Formula & Case & Theory & Remark & ΔE‡_elec(gas) contribution to ΔG‡ (25 °C) [kJ/mol] & ΔΔG‡_solv (continuum model, 25 °C) [kJ/mol] & ZPE correction to the activation free energy at 25 °C [kJ/mol] & Thermal enthalpy correction to ΔG‡ (excluding ZPE) at 25 °C [kJ/mol] & −TΔS‡ at 25 °C [kJ/mol] \\
\hline
the aqueous cleavage of the Ge-H bond of Ge(SiH3)2(OH)-H (a cluster model of SiGe) by HF & 3 further explicit waters, etchant at 1 mol/L, associative path & ωB97M-V/SMD//B3LYP-D4 & this method missed its lab check; ωB97M-V's barriers for Ge and SiGe are far above those from measured etch rates & 115.2 & -35.0 & -5.6 & -0.1 & 51.3 \\
aqueous cleavage of the B-N bond of B(OH)2-NHB(NH2)2 (a cluster model of boron nitride) by water & associative route in pure H₂O, 3 explicit waters in addition to the reactants & ωB97M-V/SMD//B3LYP-D4 & this method missed its lab check & 33.9 & 11.8 & -4.9 & -6.0 & 56.0 \\
aqueous cleavage of the Si-C bond of Si(OH)3-CH2OH (a cluster model of a low-k film, as made or after a plasma) by HF & 3 additional explicit H₂O, etchant at 1 mol L⁻¹, associative reaction path & ωB97M-V/SMD//B3LYP-D4 & this method missed its lab check & 82.9 & 11.5 & 5.1 & -3.2 & 56.4 \\
aqueous oxidation of the Si-Si bond of SiH(GeH3)2-SiH3 (a cluster model of SiGe) by peracetic acid & microsolvated by 3 additional waters, 1 mol/L etchant, concerted oxidation & ωB97M-V/SMD//B3LYP-D4 & this method missed its lab check & 98.9 & -41.0 & 0.3 & -1.5 & 58.0 \\
wet-etch step in which H2SO4 in water breaks the Ta-O bond of the Ta2O5 cluster model TaO(OH)2-OTaO(OH)2 & 1 M pre-complexed etchant, +3 explicit H2O, new metal-ligand bond forms first & ωB97M-V/SMD//B3LYP-D4 & this method missed its lab check; the metal has fewer neighbors than in many solids, so may react far more easily than its film; the metal may hold too few waters; ωB97M-V's barriers on metals are below measured ones; forms with a further bridge, which can be much lower, were left out & 27.8 & 34.3 & -2.7 & -1.8 & 2.6 \\
water attack on cluster-modeled SiO2 (Si(OSiH3)3-OSiH3) with Si-O bond rupture in aqueous solution & associative route in pure H₂O, 3 explicit waters in addition to the reactants & ωB97M-V/SMD//B3LYP-D4 & this method missed its lab check & 26.9 & -14.0 & 14.7 & -7.3 & 68.6 \\
reaction of HF with the yttrium silicate model compound Y(OH)2(H2O)-OSi(OH)3 to break the Y–O bond under aqueous conditions & with 3 extra explicit water molecules and 1 M etchant, route where the new group first attaches to the metal & ωB97M-V/SMD//B3LYP-D4 & this method missed its lab check; the metal has fewer neighbors than in many solids, so may react far more easily than its film; the metal may hold too few waters; ωB97M-V's barriers on metals are below measured ones; forms with a further bridge, which can be much lower, were left out & -9.8 & 53.8 & -1.6 & -5.0 & 8.8 \\
aqueous-phase Si–H bond scission by HF in the native silicon oxide model cluster Si(OSiH3)2(SiH3)-H & 3 additional explicit H₂O, etchant at 1 mol L⁻¹, associative reaction path & ωB97M-V/SMD//B3LYP-D4 & this method missed its lab check & 15.2 & 3.4 & 2.8 & -2.5 & 58.5 \\
the aqueous oxidation of the Si-Ge bond of SiH2(GeH3)-GeH3 (a cluster model of SiGe) by H2O2 with F⁻ & 3 further explicit waters, etchant at 1 mol/L, its parts already together, multistep oxidation & ωB97M-V/SMD//B3LYP-D4 & this method missed its lab check; ωB97M-V's barriers for Ge and SiGe are far above those from measured etch rates & -8.2 & 73.7 & -5.9 & 2.5 & 45.3 \\
NH3-assisted H2O2 oxidation of the Si-Si bond of the Si model cluster Si(SiH3)F2-SiH3 in aqueous solution & stepwise oxidation by 1 molar preassociated etchant with 3 added explicit waters & ωB97M-V/SMD//B3LYP-D4 & this method missed its lab check & 6.4 & 32.7 & -6.2 & -0.1 & 0.9 \\
Si(OH)2-Si + HF reaction in water (Si–Si cleavage, (100)-like edge of the H-capped Si10 cage) & 3 additional explicit H₂O, etchant at 1 mol L⁻¹, associative reaction path & ωB97M-V/SMD//B3LYP-D4 & this method missed its lab check; the vibrations don't confirm a saddle & 53.1 & -58.6 & 8.3 & -1.7 & 56.5 \\
the aqueous cleavage of the Y-O bond of YF2(H2O)-OY(OH)2(H2O) (a cluster model of Y2O3) by HF with H3O⁺ & 3 further explicit waters, etchant at 1 mol/L, its parts already together, a path on which the metal first binds the new group & ωB97M-V/SMD//B3LYP-D4 & this method missed its lab check; the metal has fewer neighbors than in many solids, so may react far more easily than its film; the metal may hold too few waters; ωB97M-V's barriers on metals are below measured ones; forms with a further bridge, which can be much lower, were left out & 28.1 & 10.9 & -0.4 & -4.2 & 8.1 \\
cleavage of the Si–H bond in Si(OH)3-H by aqueous HF & 3 additional explicit H₂O, etchant at 1 mol L⁻¹, associative reaction path & ωB97M-V/SMD//B3LYP-D4 & this method missed its lab check & 47.5 & -30.6 & 5.5 & -1.9 & 51.5 \\
cleavage of the Si–O bond by aqueous F⁻ in the Si(OH)F2-OSiH3 cluster model of SiO2 & 3 additional explicit H₂O, etchant at 1 mol L⁻¹, associative reaction path & ωB97M-V/SMD//B3LYP-D4 & this method missed its lab check & 55.2 & 5.4 & -4.4 & -8.0 & 21.0 \\
aqueous oxidation of the Si-H bond of SiH(SiH3)2-H (a cluster model of silicon) by H2O2 with NH3 & stepwise oxidation by 1 molar preassociated etchant with 3 added explicit waters & ωB97M-V/SMD//B3LYP-D4 & this method missed its lab check & 66.3 & -9.3 & 3.0 & 0.4 & 52.5 \\
aqueous-phase F⁻-induced B–O cleavage of the borosilicate glass model BF2–OSi(OH)3 & 3 additional explicit H₂O, etchant at 1 mol L⁻¹, associative reaction path & ωB97M-V/SMD//B3LYP-D4 & this method missed its lab check; a lower path may exist & 151.7 & 4.7 & -13.9 & 5.0 & -13.6 \\
aqueous cleavage of the Si-O bond of SiH-O at a corner of the cage Si4O6, whose other corners bear H (a cluster model of hydrogen silsesquioxane) by acid hydrolysis with H3O⁺ & 3 additional explicit H₂O, etchant at 1 mol L⁻¹, associative reaction path & ωB97M-V/SMD//B3LYP-D4 & this method missed its lab check; probably too high, as the hydronium must stay beside the bond & -12.3 & 15.7 & 2.3 & -2.9 & 59.8 \\
Si-Si bond cleavage in SiH2(SiH3)-SiH3 (a cluster model of silicon) by NH2O⁻ in aqueous solution & 3 additional explicit H₂O, etchant at 1 mol L⁻¹, associative reaction path & ωB97M-V/SMD//B3LYP-D4 & this method missed its lab check & -33.9 & 55.4 & -8.2 & 2.0 & 47.3 \\
breaking of the Ge-Si bond in a cluster model of SiGe, Ge(OH)2F-SiH3, on reaction with OH⁻ in the aqueous phase & 3 additional explicit H₂O, etchant at 1 mol L⁻¹, associative reaction path & ωB97M-V/SMD//B3LYP-D4 & this method missed its lab check; ωB97M-V's barriers for Ge and SiGe are far above those from measured etch rates & 128.3 & 8.6 & -13.4 & 2.3 & -8.4 \\
Si-C bond-breaking step in wet etching of low-k OSG (modeled by the SiF3-CH3 cluster) by aqueous F⁻ & 3 additional explicit H₂O, etchant at 1 mol L⁻¹, associative reaction path & ωB97M-V/SMD//B3LYP-D4 & this method missed its lab check & 143.3 & -16.6 & -7.8 & -5.4 & 12.8 \\
the aqueous cleavage of the Si-Si bond of Si(SiH3)(OH)F-SiH3 (a cluster model of silicon) by F⁻ & 3 further explicit waters, etchant at 1 mol/L, associative path & ωB97M-V/SMD//B3LYP-D4 & this method missed its lab check & -112.6 & 85.2 & 10.0 & -3.8 & 63.9 \\
aqueous cleavage of the Si-O bond of C8H24O4Si4 (SMILES C[Si]1(C)O[Si](C)(C)O[Si:1](C)(C)[O:2][Si](C)(C)O1, between its mapped atoms) by acid hydrolysis with H3O⁺ & 3 additional explicit H₂O, etchant at 1 mol L⁻¹, associative reaction path & ωB97M-V/SMD//B3LYP-D4 & this method missed its lab check; probably too high, as the hydronium must stay beside the bond & -43.7 & 60.6 & 15.6 & -4.5 & 67.5 \\
reaction in which aqueous H2O2 oxidizes the silicon–silicon bond of the SiH2(OH)-Si(SiH3)(GeH3)2 cluster model for SiGe & stepwise oxidative pathway, 1 M etchant, 3 added explicit waters & ωB97M-V/SMD//B3LYP-D4 & this method missed its lab check & -36.0 & 66.6 & 2.6 & -1.7 & 58.1 \\
aqueous cleavage of the Si-O bond of Si(OH)-O at a corner of the cage Si4O6, whose other corners bear H (a cluster model of SiO2) by water & associative route in pure H₂O, 3 explicit waters in addition to the reactants & ωB97M-V/SMD//B3LYP-D4 & this method missed its lab check & 14.9 & -6.8 & 6.4 & -2.6 & 50.7 \\
aqueous cleavage of the Sn-O bond of Sn(OH)3-OZn(OH)(H2O)2 (a cluster model of an oxide of In, Ga, Zn or Sn, such as IGZO or ITO) by HCl & 1 M pre-complexed etchant, +3 explicit H2O, new metal-ligand bond forms first & ωB97M-V/SMD//B3LYP-D4 & this method missed its lab check; the metal has fewer neighbors than in many solids, so may react far more easily than its film; the metal may hold too few waters; ωB97M-V's barriers on metals are below measured ones; forms with a further bridge, which can be much lower, were left out & 26.4 & 34.8 & 1.0 & -1.6 & 2.6 \\
aqueous-phase reaction Si(GeH3)2(OH)-SiH3 + OH⁻ (Si–Si cleavage, SiGe cluster model) & 3 additional explicit H₂O, etchant at 1 mol L⁻¹, associative reaction path & ωB97M-V/SMD//B3LYP-D4 & this method missed its lab check & 20.3 & 28.6 & -1.4 & -5.7 & 14.6 \\
reaction of HO2⁻ with SiH(OH)-Si in aqueous solution (Si-Si bond oxidation, (100)-like edge of a Si10 cage cluster capped with H) & stepwise oxidative pathway, 1 M etchant, 3 added explicit waters & ωB97M-V/SMD//B3LYP-D4 & this method missed its lab check & 23.7 & 12.6 & -2.0 & -2.6 & 6.6 \\
aqueous MoO2(OH)-OMoO2OH + H2O2 reaction (Mo–O cleaved, etchant O–O bond preserved, MoO3 cluster model) & with 3 extra explicit water molecules and 1 M etchant, route where the new group first attaches to the metal & ωB97M-V/SMD//B3LYP-D4 & this method missed its lab check; the metal has fewer neighbors than in many solids, so may react far more easily than its film; the metal may hold too few waters; ωB97M-V's barriers on metals are below measured ones; forms with a further bridge, which can be much lower, were left out & -88.7 & 70.0 & 9.3 & -6.6 & 70.2 \\
breaking of the Si-O bond in a cluster model of SiO2, Si(OSiH3)F2-OSiH3, on reaction with HF2⁻ in the aqueous phase & 3 additional explicit H₂O, etchant at 1 mol L⁻¹, associative reaction path & ωB97M-V/SMD//B3LYP-D4 & this method missed its lab check & -48.4 & -0.4 & 9.2 & -3.0 & 65.7 \\
water attack on cluster-modeled SiGe (Si(GeH3)F2-GeH3) with Si-Ge bond rupture in aqueous solution & associative route in pure H₂O, 3 explicit waters in addition to the reactants & ωB97M-V/SMD//B3LYP-D4 & this method missed its lab check; ωB97M-V's barriers for Ge and SiGe are far above those from measured etch rates & 93.7 & -76.7 & 1.3 & -0.5 & 44.2 \\
aqueous cleavage of the Si-O bond of SiH(SiH3)2-OH (a cluster model of silicon) by HF2⁻ & 3 additional explicit H₂O, etchant at 1 mol L⁻¹, associative reaction path & ωB97M-V/SMD//B3LYP-D4 & this method missed its lab check & -80.0 & 68.2 & 7.8 & -2.1 & 57.3 \\
water attack on cluster-modeled SiCN (Si(OH)3-NHSi(CH3)3) with Si-N bond rupture in aqueous solution & associative route in pure H₂O, 3 explicit waters in addition to the reactants & ωB97M-V/SMD//B3LYP-D4 & this method missed its lab check; ωB97M-V's Si-N barriers are far below those from measured etch rates & 12.9 & 8.0 & 10.4 & -5.4 & 56.3 \\